Calculated properties

1. B-substituted C54-TiSi2(131) (one Ti site, 2.8 Å below the Si/Ti-terminated surface), cell edges a₀ < b₀ < c₀, B sits off the site in the optimized structure: rev-vdW-DF2 (remark: a host atom moved far off its site; metastable, as the impurity lies lower away from the site) height of B above the clean surface's top atoms -1.22 Å, displacement of B from the lattice site 2.10 Å, distance from B to the nearest Si 2.07 Å, distance from B to the nearest Ti 2.47 Å, Bader charge of B -1.18 e, largest displacement of a host atom 1.44 Å
2. substitutional B at a top-layer Al site of the Al-terminated γ-TiAl(110) surface, Miller indices in the 4-atom cell setting: rev-vdW-DF2 height of B above the clean surface's top atoms -0.66 Å, displacement of B from the lattice site 0.66 Å, distance from B to the nearest Al 2.19 Å, distance from B to the nearest Ti 2.39 Å, Bader charge of B -1.68 e, largest displacement of a host atom 0.18 Å
3. B substituting for one Si atom at a depth of 2.1 Å in Sc-terminated ScSi(010), axes c < a < b: rev-vdW-DF2 (remark: run without spin, though it may be magnetic) height of B above the clean surface's top atoms -1.87 Å, displacement of B from the lattice site 0.21 Å, distance from B to the nearest Si 2.18 Å, Bader charge of B -1.65 e, largest displacement of a host atom 0.19 Å
4. B in place of one Si atom in the top plane of the Si-terminated tetragonal WSi2(112) surface, B relaxes off the site: rev-vdW-DF2 height of B above the clean surface's top atoms -1.03 Å, displacement of B from the lattice site 1.49 Å, distance from B to the nearest Si 1.98 Å, Bader charge of B -1.56 e, largest displacement of a host atom 0.33 Å